Simulation summary

- amorphous ternary oxide containing indium and zinc in a mole ratio of 1 to 2, Zn atom (bonded to 4 O at 1.95 to 2.09 Å), pristine, quenched model 3: r2SCAN with semicore states (remark: such values missed their lab check; a learned potential made the glass) quadrupole coupling C_Q of ⁶⁷Zn 23.1 MHz
- amorphous In-Ga-Zn oxide (In:Ga:Zn = 1:2:1), O atom (neighbours Zn at 1.94 Å (which has 4 O), Ga at 1.99 Å (4 O), In at 2.10 Å (4 O), Zn at 2.11 Å (5 O); 2.41 Å from the defect) at an O vacancy (charge +2; the missing O was bonded to 1 In, 1 Ga and 1 Zn; nearest metals Zn at 2.5 Å, In at 2.8 Å, Ga at 2.9 Å, Ga at 3.2 Å and Zn at 3.3 Å): LAK ΔSCF on r2SCAN geometries (remark: not checked against measurements; a learned potential made the glass; without the cell's charged background, about 0.2 eV higher per unit of positive charge) core-level O 1s binding-energy shift (relative to its element's mean in the defect-free film) 0.50 eV